- Ru(0001) (clean surface), surface Ru atom (bonded to H and 9 Ru, and to Si of the adsorbate; 0.1 Å above the adsorbate-free surface's top heavy atom; one of 2 alike) beside reacted SiH2(NMe2)2 (split into C4H13N2Si (on Ru) and H (on Ru)), surface concentration Γ = 0.99 nm⁻²: r2SCAN ΔSCF on r2SCAN+rVV10 geometries (remark: its lab check passed, but had no case like this; other products may be lower) Ru 3d5/2 core-level binding energy relative to EF (calibrated against one experimental peak) 279.62 eV, Ru 3d5/2 BE shift from the substrate signal -0.37 eV, Ru 3d5/2 XPS shift due to initial-state effects, measured from the substrate's own peak -0.41 eV, final-state (screening) contribution to the Ru 3d5/2 binding energy shift from the substrate line 0.04 eV